DFT results

compound  symmetry  theory  result
WCs₄O₅  I4  mBJ  electron effective mass 3.39 electron masses
TiNi2Al  P4/mmm  BEEF-vdW  formation energy -0.5 eV per atom